Simulation summary

Calculations on WCl adsorbed on Si-terminated tetragonal WSi2(112) precovered with 4.8 I per nm² (1.24 nm² cell) with RPBE//rev-vdW-DF2 (remark: the same calculation in rev-vdW-DF2 missed its lab check on clean surfaces) yield a formation energy (reference species: W(s), HCl(g), H₂(g)) of 0.35 eV and an E_ads − E_ads(clean surface), positive if weaker of 1.32 eV.
Calculations on a V_Si defect in the near-interface region of SiO₂-on-Si₀.₇₅Ge₀.₂₅(001) with Si₀.₇₅Ge₀.₂₅ pseudomorphically strained to Si (Si₀.₇₅Ge₀.₂₅ side, 5.0 Å from interface 1, Ge_1Si_3 site, EF at Si₀.₇₅Ge₀.₂₅ VBM, Si chemical potential from Si) with HSE06 (remark: one site in one model; not checked against measurements) yield a formation energy (q = -2) of 4.50 eV.
Calculations on Ti(N(CH3)2)3Cp adsorbed on Si-terminated C54-TiSi2(111) precovered with 13.2 H per nm² (1.82 nm² cell) with optB88-vdW//rev-vdW-DF2 (remark: the same calculation in rev-vdW-DF2 missed its lab check on clean surfaces; the search may have missed a lower arrangement of the layer; may include a further rebuilding of the surface) yield a formation energy relative to gas-phase Ti(N(CH₃)₂)3Cp of -0.94 eV.
With rev-vdW-DF2, we obtain for MoF₂/MoSi₂(110) (tetragonal phase, Mo/Si-terminated) (remark: this method missed its lab check) a formation energy (reference species: Mo(s), HF(g), H₂(g)) of -1.33 eV.
Calculations on V_Ge near the SiO₂/Si₀.₅Ge₀.₅(001) interface with Si₀.₅Ge₀.₅ coherently strained to Si (9.0 Å inside the Si₀.₅Ge₀.₅ at interface 2, a site bonded to 2 Ge and 2 Si, Fermi level at Si₀.₅Ge₀.₅ VBM, with Ge as reservoir) with r2SCAN (remark: one site in one model; a nearby site is lower; a lower state of another sort isn't counted; not checked against measurements) yield a formation energy (q = 0) of 3.23 eV.
Calculations on CH2CH(CH2)NC(CH3)NC(CH2)CH2 adsorbed on Al-terminated NiAl(100) with r2SCAN+rVV10//rev-vdW-DF2 (remark: the same calculation in rev-vdW-DF2 missed its lab check) yield a formation energy referenced to gas-phase CH₄, NH₃ and H₂ of 5.28 eV.
Calculations on adsorbed CHCHCCHCHCHCC on Rh(100) with optB88-vdW//rev-vdW-DF2 (remark: the same calculation in rev-vdW-DF2 missed its lab check) yield a formation energy (reference species: CH₄(g), H₂(g)) of 6.99 eV.
With optB88-vdW//rev-vdW-DF2, we obtain for Al(C2H5)3F adsorbed on Al/Ru-terminated RuAl(110) (remark: the same calculation in rev-vdW-DF2 missed its lab check; a bond is so stretched that an adsorbate may be little more than its pieces; some starts fell apart, so it may be short-lived) a reaction energy to form it from solid aluminum and gaseous CH₄, HF and H₂ of 0.72 eV.
Calculations on CH₂OH on C₂H₅/Ru(101̄5) at a precoverage of 5.9 C₂H₅/nm² (lateral cell area: 1.35 nm²) with r2SCAN+rVV10//rev-vdW-DF2 (remark: the same calculation in rev-vdW-DF2 missed its lab check on clean surfaces; the layer rearranges into a higher form than its reference, and a lower one may exist; the layer has a lower arrangement that the search missed; the search may have missed a lower arrangement of the layer) yield a formation energy referenced to gas-phase CH₄, H₂O and H₂ of 1.20 eV and an E_ads − E_ads(clean surface), positive if weaker of 0.89 eV.
Calculations on SiHI₂* on Co/Si-terminated CoSi(100) precovered with 8.5 Cl*/nm² (lateral cell area: 1.17 nm²) with optB88-vdW//rev-vdW-DF2 (remark: the same calculation in rev-vdW-DF2 missed its lab check on clean surfaces; the surface itself rearranges; the layer rearranges into a higher form than its reference, and a lower one may exist) yield a formation energy referenced to gas-phase HI, SiH₄ and H₂ of -0.33 eV and an E_ads − E_ads(clean surface), positive if weaker of 3.33 eV.
Calculations on SiH₂I/NbSi₂(101̄2) (Si termination, N(CH₃)₂ precoverage 3.9 nm⁻²) (lateral cell area: 1.53 nm²) with RPBE//rev-vdW-DF2 (remark: the same calculation in rev-vdW-DF2 missed its lab check on clean surfaces; the layer rearranges into a higher form than its reference, and a lower one may exist) yield a formation energy referenced to gas-phase SiH₄, HI and H₂ of -0.10 eV.
With HSE06, we obtain for a near-interface oxygen vacancy at SiO₂/4H-SiC(11̄00) (1.3 Å into the amorphous SiO2 from interface 1, at a site bonded to 2 Si, Fermi level at the VBM of 4H-SiC, against O2 molecules) (remark: one site in one model; its rebonding leaves an atom further out short of a bond; not converged with the cell's size; not checked against measurements) a formation energy (q = +2) of 5.31 eV.
Calculations on AlFI₃ adsorbed on Al-terminated D023-ZrAl₃(110) with r2SCAN+rVV10//rev-vdW-DF2 (remark: the same calculation in rev-vdW-DF2 missed its lab check; some starts fell apart, so it may be short-lived) yield a reaction energy to form it from solid aluminum and gaseous HF, HI and H₂ of -6.73 eV.
With rev-vdW-DF2, we obtain for SiH₃ on Ir(211) in the presence of preadsorbed acac (1.6 ligands/nm²) (1.82 nm² cell, acac: acetylacetonate) (remark: this method missed its lab check on clean surfaces; a bond is so stretched that an adsorbate may be little more than its pieces; the layer rearranges into a higher form than its reference, and a lower one may exist; an adsorbed state may be short-lived; the layer has a lower arrangement that the search missed; the search may have missed a lower arrangement of the layer) a formation energy (reference species: SiH₄(g), H₂(g)) of -2.12 eV.
Calculations on Al substituting for Hf near the a-HfO₂/a-InGaZn₄O₇ interface (1.0 Å into the amorphous HfO2 from interface 1, at a site bonded to 5 O, Fermi level at the VBM of amorphous InGaZn4O7, against fcc Al and hcp Hf) with r2SCAN (remark: one site in one model; not checked against measurements) yield a formation energy (q = 0) of 3.49 eV and a formation energy (q = -1) of 3.73 eV.
Calculations on CH₃C(CH₃)N adsorbed on the Al/Cu-terminated (001) surface of η2-CuAl, indexed with b < c < a with r2SCAN+rVV10//rev-vdW-DF2 (remark: the same calculation in rev-vdW-DF2 missed its lab check) yield a formation energy referenced to gas-phase CH₄, NH₃ and H₂ of 1.98 eV.